Q: What does r²SCAN on HSE06 geometries give for a platinum interstitial (Pt_i) in diamond cubic Si (charge +1, spin 1/2, about C2h symmetry, nucleus: Si with 4 Si at 2.32 to 2.36 Å, 2.32 Å from the atom with the most spin, mean of 2 alike) (remark: probably depends on the cell's size; the isotropic part lacks core polarization)?
A: The isotropic ²⁹Si hyperfine parameter A_iso is 2.37 MHz and the anisotropic part b of the silicon-29 hyperfine interaction (where A∥ = a + 2b) is -0.76 MHz.